{"compound": "a parallel bilayer of BN in Ab Bc stacking", "system": "at -1% biaxial strain, sites lettered from the bottom, anions in capitals", "method": "HSE06-D3(BJ) on r2SCAN+rVV10 geometries", "remark": "not checked against measurements", "potential step (top vacuum minus bottom vacuum) [mV]": 103.7}
{"compound": "5-layer stack of WSe2 in AbA BcB CaC AbA CaC stacking", "system": "anion positions in capital letters, lowest atomic plane first", "method": "HSE06-D3(BJ) on r2SCAN+rVV10 geometries", "remark": "not checked against measurements", "potential step (top vacuum minus bottom vacuum) [mV]": -92.3, "2D sheet polarization normal to the plane (positive toward the top) [pC/m]": -0.817}
{"compound": "bilayer of H-MoSTe (Te-Mo-S from the bottom) on WSe2 midway between AbA BaB and AbA CbC stacking", "system": "site order bottom to top, uppercase = anion, coherently strained layers", "method": "HSE06-D3(BJ) on r2SCAN+rVV10 geometries", "remark": "not checked against measurements", "potential step (top vacuum minus bottom vacuum) [mV]": -1535.2}
{"compound": "bilayer of H-WSTe (Te-W-S from the bottom) on WSe2 in AbA AcA stacking", "system": "site order bottom to top, uppercase = anion, coherently strained layers", "method": "optB86b-vdW", "remark": "not checked against measurements", "potential step (top vacuum minus bottom vacuum) [mV]": -1348.4}